Formula, Space group, System, Functional, Conduction band minimum below the vacuum level [eV]
InGa₇N₈, "Cm, monoclinic", "(001)-oriented surface, InGaN₂-terminated, with Ga₂N₂ beneath, from the bulk band edges", hybrid DFT (HSE06), 3.03
Rb₂ZnI₄, "P2₁/m, monoclinic", "(011)-oriented surface, Rb-terminated, with I beneath, from the bulk band edges", r2SCAN+rVV10, 2.07